Crystal & Symmetry & System & Functional & Remark & Result \\
\hline
zircon-type ZrSiO$_4$ & - & $\mathrm{B_{i}}$ migration, path: the lowest for long-range travel, charge -1 & r²SCAN & not checked against measurements & diffusion barrier 1.22 eV \\
amorphous In-Ga oxide (In:Ga = 3:1) & - & In atom (bonded to 5 O; 3.45 Å from the defect) (the lower in coupling of 2 such) at an O vacancy with one H 3.7 Å away (charge -1; as H on metal; the missing O was bonded to 2 In and 1 Ga; the metals nearest to the vacant site are In at 2.0 Å, In at 2.0 Å, In at 3.4 Å, In at 3.4 Å and In at 3.5 Å) & HSE06 on r²SCAN geometries & such values missed their lab check, which had only other elements; a learned potential made the glass; metals trap two of the electrons, and in HSE06 such forms are almost never as stable as charge +1; the sign means little, as η is near 1 & ¹¹⁵In NQCC (C_Q) -199 MHz \\
N$_2$H$_4$ on bare C-type (bixbyite) Y$_2$O$_3$(111) & - & associative (non-dissociative) adsorption at 0.52 nm⁻² & r²SCAN+rVV10 & - & ΔE$_{ads}$ (negative means binding) -1.52 eV \\
Ga3AlP4 & P-43m & Y on Ga's site, an ordered alloy, with the pure elements as reservoirs & rev-vdW-DF2 with HSE06 band edges & not converged with the cell's size; not checked against measurements & E$_{form}$ (E$_F$ at midgap) -0.02 eV; q minimizing the formation energy E$_f$(q) at E$_F$ = E$_g$/2 above the VBM 0.00 e \\
the reaction Ni(iPr-amd)2* → Ni(iPr-amd)* + iPr-amd* on Al/Ni-terminated NiAl(110) & - & iPr-amd: N,N'-diisopropylacetamidinate & harmonic transition-state theory on r²SCAN+rVV10//rev-vdW-DF2 & the same calculation in rev-vdW-DF2 missed its lab check on barriers & log10(k$_1$/s⁻¹), forward step, T = 200 °C 12.6; log10(k$_1$/s⁻¹), forward step, T = 300 °C 12.7; log10(k$_1$/s⁻¹), forward step, T = 400 °C 12.7; log10 of the backward rate constant in site⁻¹ s⁻¹ at 300 °C and unit coverages -0.1 \\
the reaction Hf(Cp)* + H* → Hf* + CpH* on Hf/N-terminated HfN(100) & - & - & rev-vdW-DF2 & this method puts whole depositions too far uphill & energy of reaction with all species adsorbed separately 1.70 eV \\
SiO2 on Si0.5Ge0.5(001) strained to Si & - & Si atom (bonded to 1 H at 1.46 Å and 3 O at 1.62 to 1.64 Å; bonded to the added H; 2.0 Å into the amorphous SiO2 from the interface) at interstitial H (charge 0; spin moment 1 μB; 1.8 Å into the amorphous SiO2 from the interface) in a stack & HSE & one small model of the interface; the alloy is an ordered stand-in & IAO atomic charge of silicon in the electronic ground state 1.59 e \\
wurtzite AlN with Zr on 6.25% of the cation sites and compensating vacancies on 2.08% of the cation sites & - & (0001) film at -1% biaxial strain, one quasi-random Al44Zr3N48 cell, uniform polarization reversal through the layered hexagonal structure & HSE06 on r²SCAN+rVV10 geometries & - & theoretical energy gap (at the transition state) 3.60 eV \\